Q: What does HSE06 at r²SCAN's lattice give for the H–Ga complex (H_i–Ga_Mg) in MgO (C3v-symmetric defect, net charge 0)?
A: The bond length H-Ga (at the defect) is 1.461 Å.